We ran LAK on r2SCAN geometries on an O atom (neighbours Ga at 1.83 Å (which has 3 O), Ga at 1.84 Å (4 O), Zn at 2.03 Å (4 O); 3.08 Å from the defect) at an O vacancy holding one H (charge 0; as H on metal; the missing O was bonded to 1 In, 1 Ga and 1 Zn; nearest metals In at 1.5 Å, Ga at 1.8 Å, Zn at 2.2 Å, Zn at 3.4 Å and Zn at 3.5 Å) in a-InGaZnO4 (low density, 5.24 g/cc) (remark: a learned potential made the glass; this form is never the stable one in HSE06) and found that its net s spin on the atom (in its PAW sphere) is 0.009 electrons and its net p spin on the atom (in its PAW sphere) is 0.057 electrons.